Calculated properties

| Formula | System | Method | Remark | ω_max of the defect (harmonic, host fixed) [cm^-1] | AIM charge q(F) of that atom [e] |
|---|---|---|---|---|---|
| F on O's site in amorphous In-Ga-Zn oxide (In:Ga:Zn = 4:1:1) | charge -1, as a fluoride ion, with two electrons trapped near it, with F bonded to In at 2.10 Å, In at 2.28 Å | r2SCAN meta-GGA | a learned potential made the glass; the ion has left its site, so it's more like an interstitial near a neutral vacancy; in a larger cell the conduction band may take its electrons | 366 | -0.79 |